DFT results

formula & space group & case & method & remark & result \\
\hline
Hf2 Mg2 Ti1 & No. 139 & substitutional Cu impurity at the Mg site, 1 of 10 replaced & GGA-PBEsol & - & density of states within about 0.4 eV of the Fermi level 0.778 states/eV per atom \\
W2TiMoS8 & P3m1 & neutral H interstitial, 48-atom cell & vdW-DF3-opt1 & - & density of states within about 0.4 eV of the Fermi level 0.152 states/eV per atom \\
Ca2 Pt3 Rh1 Si4 & No. 21 & substitutional Ge impurity at the Si site (site 3 of 3), 1 of 12 replaced & GGA-PBEsol & - & density of states within about 0.4 eV of the Fermi level 0.385 states/eV per atom \\
Ga2AlN2As & Pm & neutral N vacancy (site 4 of 4), 24-atom cell & HSE06 hybrid DFT & - & density of states within about 0.4 eV of the Fermi level 0.098 states/eV per atom \\
MgLa2Al & P4/mmm & Si substituting for Al, 1 in 8 & r²SCAN+SOC & - & density of states within about 0.4 eV of the Fermi level 0.767 states/eV per atom \\
Co2 In4 Sc3 & No. 174 & neutral Sc antisite on the In site (10-fold site), 27-site supercell & HSE06 hybrid DFT & - & density of states within about 0.4 eV of the Fermi level 0.330 states/eV per atom; spin polarisation near the Fermi level 0.68 %; net spin moment of the cell 2.832 μB; largest spin moment on one atom 1.583 μB \\
Mo4 Ta4 W3 & No. 12 & - & HSE06 hybrid DFT & - & density of states within about 0.4 eV of the Fermi level 0.444 states/eV per atom \\
Al5 Rh1 Y1 & No. 123 & neutral Al antisite on the Y site, 56-site supercell & r²SCAN+rVV10 & - & density of states within about 0.4 eV of the Fermi level 0.274 states/eV per atom \\
V$_2$S$_3$ (vanadium(III) sulfide) & No. 2 & - & GGA-PBEsol & - & density of states within about 0.4 eV of the Fermi level 0.604 states/eV per atom; spin polarisation near the Fermi level 15.54 %; largest spin moment on one atom 1.409 μB \\
Sc$_2$C (discandium carbide) & No. 164 & substitutional Ag impurity at the Sc site, with 12.5% silver & r²SCAN+SOC & - & density of states within about 0.4 eV of the Fermi level 0.434 states/eV per atom \\
Ca2Nb3O8 & C2/m & Sb substituting for Nb (site 2 of 2), 1 in 6 & r²SCAN+SOC & doubtful: the average over energy may be far from the value at the Fermi level itself, and can even change the other way & density of states within about 0.4 eV of the Fermi level 0.201 states/eV per atom \\
Ag1 In1 Sn2 & No. 123 & - & AM05 & - & density of states within about 0.4 eV of the Fermi level 0.399 states/eV per atom \\